Computed values

a Ge/Si₀.₃₁₂₅Ge₀.₅₆₂₅Sn₀.₁₂₅ heterostructure, pseudomorphic on Ge₀.₈₇₅Sn₀.₁₂₅(001) was studied in HSE06+SOC, where its conduction band offset (Si₀.₃₁₂₅Ge₀.₅₆₂₅Sn₀.₁₂₅ relative to Ge) equals 0.0745 eV, its valence band offset (Ge relative to Si₀.₃₁₂₅Ge₀.₅₆₂₅Sn₀.₁₂₅) equals 0.161 eV, its calculated energy gap of Ge equals 0.401 eV and its calculated energy gap of Si₀.₃₁₂₅Ge₀.₅₆₂₅Sn₀.₁₂₅ equals 0.637 eV.
Within dielectric-dependent PBE0, the Al₀.₈P₀.₂O₁.₇/GaN interface (remark: a learned potential made the glass) is found to have a calculated insulator band gap of 8.12 eV.
Within DFT (r2SCAN), Sr2CaO3 (P-3m1) is found to have a magnetization M of 0.00 Bohr magnetons per atom.
a CuAl₂(101)/trigonal GeO₂(101̄1) stack was studied in r2SCAN+rVV10 with HSE06 band edges (remark: this method failed a lab check: a barrier's change between two metals on one substrate), where its Φ_Bn equals 0.507 eV and its Φ_Bp equals 4.93 eV.
Within r2SCAN+rVV10, a film of AlAs(110) on ScAlO₃(100) is found to have a W_sep of 0.912 J m⁻², a closest atomic contact across the interface of 1.78 angstrom and an interface dipole of 0.949 eV.
Within r2SCAN+rVV10 with HSE06 band edges, a PtCoO₂(0001)/In₂Ge₂O₇(110) stack, fit 2 (remark: this method failed a lab check: a barrier's change between two metals on one substrate) is found to have a Φ_Bn of 0.712 eV and a Φ_Bp of 3.17 eV.
a film of TiN(100) on BaMgF₄(010), fit 2 was studied in r2SCAN+rVV10, where its closest atomic contact across the interface equals 2.34 angstrom and its interface dipole equals 0.334 eV.
Within GW (G₀W₀@r2SCAN), AlOF (Pmmn) is found to have a calculated band-gap energy of 9.71 eV.
the SrWO₄(112)/Ge(111) heterojunction, fit 2 was studied in r2SCAN+rVV10 with HSE06 band edges, where its valence band offset (SrWO₄ relative to Ge) equals -4.27 eV and its conduction band offset (SrWO₄ relative to Ge) equals 1.01 eV.
Within DFT (r2SCAN), L12 Al₃Hf is found to have a work of adhesion on sapphire(0001) (r2SCAN) of 0.69 J m⁻².
the W₀.₅Mo₀.₅S₂/HfSe₂ vdW heterojunction was studied in HSE06 with r2SCAN's spin-orbit shift, where its calculated energy gap of HfSe₂ equals 1.13 eV and its calculated energy gap of W0.5Mo0.5S2 equals 2.05 eV.
double-layer TaNi₂Se₃ was studied in r2SCAN+rVV10, where its normal stiffness equals 64.9 GPa/nm, its interlayer sliding stiffness equals 13.9 GPa/nm and its van der Waals gap (nucleus to nucleus) equals 2.84 angstrom.
the LiO(112̄0)/SrTiO₃(110) heterojunction was studied in r2SCAN+rVV10 with HSE06 band edges, where its valence band offset (LiO relative to SrTiO₃) equals -0.215 eV and its conduction band offset (LiO relative to SrTiO₃) equals 0.812 eV.
the YOBr/MgAl₂S₄ vdW heterojunction was studied in HSE06 with r2SCAN's spin-orbit shift, where its calculated energy gap of MgAl₂S₄ equals 3.02 eV and its calculated energy gap of YOBr equals 5.89 eV.
Within r2SCAN+rVV10 with HSE06 band edges, the Cu₂ZnSiTe₄(001)/InP(100) heterojunction is found to have a valence band offset (Cu₂ZnSiTe₄ relative to InP) of -0.137 eV and a conduction band offset (Cu₂ZnSiTe₄ relative to InP) of -0.640 eV.
Within r2SCAN+rVV10, a film of CoPt(100) on Cr₃C₂(001), fit 2 is found to have a closest atomic contact across the interface of 2.20 angstrom.